Computed values

Calculations on La3ZrSb5 (space group P63/mcm) with r2SCAN yield an average volume per atom of 29 Å³ per atom.
Calculations on GaZr4Se8 (space group F-43m) with PBE yield a net magnetic moment μ of 0.0 μB per atom.
With HSE06, we obtain for NaBaAs (space group P-62m) a calculated E_gap of 1.4 eV.
Calculations on TaNb3Re3Os2 (space group I4mm) with r2SCAN yield a density of 16.11 g/cm³, a formation energy with respect to competing phases of 96 meV atom⁻¹, a cohesive energy Ec of 7.58 eV/atom and a DOS at the Fermi level of 0.46 per eV per atom.
With r2SCAN, we obtain for BaRh6P4 (space group I4/mmm) a net magnetic moment μ of 0.0 μB per atom.
With r2SCAN, we obtain for Y4NiGa12 (space group Im-3m) a density of 6.70 g/cm³, a formation energy with respect to competing phases of 30 meV atom⁻¹, a cohesive energy Ec of 3.84 eV/atom and a DOS at the Fermi level of 0.17 per eV per atom.
With r2SCANh, we obtain for Li2ZrN2 (space group P-3m1) a calculated E_gap of 2.8 eV.
Calculations on Tl6PbI10 (space group P-31c) with r2SCAN+rVV10 yield a density of 6.99 g/cm³, a formation energy with respect to competing phases of -18 meV atom⁻¹ and a cohesive energy Ec of 2.54 eV/atom. As measured, Tl6PbI10 (P-62c) has a density of 6.87 g/cm³.
Calculations on Lu3BiN (space group Pm-3m) with PBE yield a net magnetic moment μ of 0.0 μB per atom.
With r2SCAN+rVV10, we obtain for NiNbSe3 (space group C2/m) an average volume per atom of 22 Å³ per atom.
Calculations on RbLaBe4P4 (space group P4/mmm) (spin-paired calculation) with r2SCAN yield an average volume per atom of 18 Å³ per atom.
Calculations on Sm3Tl4 (space group R-3) with PBE yield a formation energy of -0.4 eV/atom.
Calculations on Cs2TlAsCl6 (space group Fm-3m) with DD-r2SCANH with spin-orbit coupling yield an offset of the lowest direct gap above the band gap computed with DD-r²SCANH of 0.00 eV.
Calculations on GdCu2MnO6 (space group C2/m) with r2SCAN yield a net magnetic moment μ of 0.7 μB per atom.
Calculations on quartz (SiO2) (space group P3_221) with r2SCAN yield a r2SCAN electronic dielectric constant of 2.37. As measured, SiO2 (P3221) has an electronic permittivity of 2.4 (α-quartz).
Calculations on Tb2PdTl (space group Fm-3m) with PBE yield an average volume per atom of 25 Å³ per atom.
Calculations on LaPt2AlGe (space group P4/nmm) with r2SCAN yield a density of 10.68 g/cm³, a cohesive energy Ec of 5.67 eV/atom and a DOS at the Fermi level of 0.494 per eV per atom.
Calculations on Na2ZnS2 (space group Ibam) with PBEsol yield a calculated E_gap of 2.4 eV.
Calculations on Ba2ScOsO6 (space group Fm-3m) with r2SCAN yield an average volume per atom of 14 Å³ per atom.
Calculations on CdIn2S4 (space group Fd-3m) with HSE06 yield a calculated smallest valence-to-conduction band separation at the same k-point of 2.43 eV. As measured, it has a smallest direct gap of 2.5 eV (300 K, reflectivity).
With r2SCAN, we obtain for V4Os3Si (space group Im-3m) a largest atomic magnetic moment of 1.14 Bohr magnetons, a magnetization of 0.53 T, a modulus of the electron spin polarization P(EF) of 35 % and an E(lowest non-FM order) − E(FM) of 51 meV per magnetic atom.
With r2SCAN+rVV10, we obtain for Tl2AuBr3 (space group R-3) a net magnetic moment μ of 0.0 μB per atom.
With r2SCAN, we obtain for LaAlTiO5 (space group C2/m) a formation energy of -3.4 eV/atom.
With r2SCAN+rVV10, we obtain for UTiC2 (space group Pnma) an average volume per atom of 13 Å³ per atom.